First-principles data

Cs2LiScCl6 in R-3m
functional: r2SCAN meta-GGA
formation energy per atom: -2.4 eV atom⁻¹

CaNi8Si3 in C2/c
functional: DFT (PBE)
volume: 12 A^3/atom

Cu1 Se1 in F-43m
functional: DFT-LDA
remark: doubtful: it includes the strain energy of another functional's geometry
formation energy per atom: -0.1 eV atom⁻¹
experimental value: Cu1 Se1 (α, P63/mmc): formation enthalpy -39.5 kJ/mol, or -0.205 eV/atom (298.15 K, direct synthesis calorimetry)

Br1 K1 O3 in R3m, +1.6% uniaxial strain along [1-100]
functional: PBE0@PBE
calculated band gap Eg: 6.3 eV

rhodochrosite (MnCO3), -0.5% uniaxial strain along [11-20]
functional: DFT (PBEsol)
a-axis length: 4.746 Å
lattice constant c: 15.43 Å
crystallographic density Dx: 3.818 g/cm³
average nearest-neighbor distance ⟨dNN⟩: 1.466 Å
shortest Mn–X distance (X in the first shell): 2.159 Å
maximum first-shell bond length around manganese: 2.167 Å
experimental value: unstrained MnCO3 (rhodochrosite, R-3c): a = 4.74, c = 15.54 Å, density 3.633 g/cm³ (294.3 K)

Mn1 O4 Ti1 Zn1 in Imma, +1.5% uniaxial strain along [001], other dimensions held
functional: SevenNet-0 (machine-learned potential)
total energy per atom referenced to zero strain: 1.639 meV per atom
applied uniaxial stress (σ > 0 for tension): 2.998 GPa

Re1 S4 Ta1 in P-6m2
functional: LDA (VWN)
density of electronic states g(E) within roughly 0.2 eV on either side of the Fermi level: 0.719 states/eV per atom

ordered MoS1.5Se0.5, two-dimensional structure, +0.5% biaxial strain in its plane
functional: DFT (PBE)
remark: doubtful
IP: 6.0 eV

Mo1 S2 Se2 W1 in P3m1, -3.6% biaxial strain in the (0001) plane
functional: PBE+D3(BJ)
volume: 17 A^3/atom

O10 Sr4 Ti3 in I4/mmm, -1.6% uniaxial strain along [100]
functional: PET-OMat-S (machine-learned potential)
volume: 13 A^3/atom

Hf1 O8 Ti1 Zr2 in Cmm2, +0.8% biaxial strain in the (001) plane
functional: PET-MAD-S 1.6+D3(BJ) (machine-learned potential)
volume: 12 A^3/atom

HfNb5N6 in P-6m2, -1.2% uniaxial strain along [11-20]
functional: DFT (PBEsol)
volume: 10 A^3/atom